First-principles data

DFT-PBE gives L10 PdPt [P4/mmm] (remark: doubtful) a density of states within about 0.4 eV of the Fermi level of 1.566 states/eV per atom and an energy of mixing from Pd and Pt in the Fm-3m structure of -34.15 meV/atom.
DFT-PBEsol gives HfZr₂N₃ [P3̄m1] a density of states within about 0.4 eV of the Fermi level of 0.302 states/eV per atom.
DFT-PBEsol gives Sc₇Cl₁₀ [C2/m] a density of states within about 0.4 eV of the Fermi level of 0.562 states/eV per atom.
DFT-PBE predicts that neutral interstitial boron (Bᵢ) in PtPdSi₂ [Pmc2₁] (32-atom cell) has a density of states within about 0.4 eV of the Fermi level of 0.288 states/eV per atom.
DFT-PBEsol predicts that a sodium atom occupying a hafnium lattice site (Na_Hf) (site 2 of 2) in Hf₃NbN₄ [C2/m] (16.7% Na) has a density of states within about 0.4 eV of the Fermi level of 0.216 states/eV per atom.
DFT-PBE gives neutral interstitial oxygen (Oᵢ) in TaSnS₂ [P6₃/mmc] (32-atom cell) (remark: doubtful: the k-mesh, or the interpolation on it, may be too coarse) a density of states within about 0.4 eV of the Fermi level of 0.302 states/eV per atom.
DFT-PBE gives Sn₅Ge₃ [P4̄3m] a density of states within about 0.4 eV of the Fermi level of 0.105 states/eV per atom and an energy of mixing from Ge and Sn in the Fd-3m structure of 38.48 meV/atom.
DFT-PBEsol predicts that CaCuH₃ [Pm3̄m] has a density of states within about 0.4 eV of the Fermi level of 0.048 states/eV per atom.
DFT (r2SCAN) gives a neutral tin monovacancy (V_Sn) in zincblende SnGe (32-atom cell) a density of states within about 0.4 eV of the Fermi level of 0.261 states/eV per atom.
rev-vdW-DF2 gives TiPbS₂Se₂ [P3m1] a density of states within about 0.4 eV of the Fermi level of 0.418 states/eV per atom.
DFT (r2SCAN) predicts that a neutral Ti vacancy (3-fold site) in Ti8C5 [R-3m] (26-atom cell) has a density of states within about 0.4 eV of the Fermi level of 0.567 states/eV per atom.
DFT-PBEsol predicts that neutral iridium on the germanium site (Ir_Ge) in Ir₄SiGe₃ [R3] (32-atom cell) (remark: doubtful: the cell isn't fully relaxed) has a density of states within about 0.4 eV of the Fermi level of 0.387 states/eV per atom.